compound & space group & functional & remark & ω_max(Γ) [cm-1] \\
\hline
cubic Ca3GeN & No. 221 & r2SCAN & without LO-TO splitting & 351 \\
anorthite (CaAl2Si2O8) & No. 2 & r2SCAN & without LO-TO splitting & 1162 \\